First-principles data

Crystal; Symmetry; experiment; Theory; Result
O3-LiCrO2; -; -; r²SCAN+U; calculated minimum direct band gap 3.48 eV
Y3InO5S; #160; -; HSE; "calculated minimum direct band gap 2.63 eV; calculated band gap including spin-orbit coupling 2.59 eV; density 5.37 g cm⁻³; E_compound − E_competing phases 59 meV per atom"
double perovskite Ca2AlTaO6; -; -; HSE; "calculated minimum direct band gap 5.96 eV; calculated band gap including spin-orbit coupling 5.80 eV"
K3PO4; #62; -; HSE; calculated minimum direct band gap 5.82 eV
barium lanthanum uranium oxide BaLa2UO7; #63; -; PBE0; "calculated minimum direct band gap 4.00 eV; density 6.83 g cm⁻³; E_compound − E_competing phases 45 meV per atom"
ZnNi(CN)4; P42/mcm; -; HSE; calculated minimum direct band gap 5.36 eV
anti-K2NiF4-type Ca4As2O; -; -; r²SCAN; calculated minimum direct band gap 1.82 eV
V3(PO4)2; #14; -; HSE; "calculated minimum direct band gap 3.34 eV; density 3.37 g cm⁻³; E_compound − E_competing phases 72 meV per atom"
CaAlSiN3; #9; CaAlSiN3 (Cmc21): optical gap = 5.3 eV (powder, absorption edge, approximate, diffuse reflection); r²SCAN; calculated minimum direct band gap 3.84 eV
ZrSb2O7; #15; -; HSE; "calculated minimum direct band gap 3.44 eV; calculated band gap including spin-orbit coupling 3.43 eV"
Ca10As2S7; #36; -; HSE; "calculated minimum direct band gap 1.41 eV; calculated band gap including spin-orbit coupling 1.41 eV"
CdAl2S4; Pnma; "CdAl2S4 (tetragonal, I-4): band gap = 4.2 eV (approximate); CdAl2S4 (thiogallate, I-4): density = 3.06 g/cm³"; HSE06+D3; "calculated minimum direct band gap 3.71 eV; density 3.25 g cm⁻³; E_compound − E_competing phases 68 meV per atom"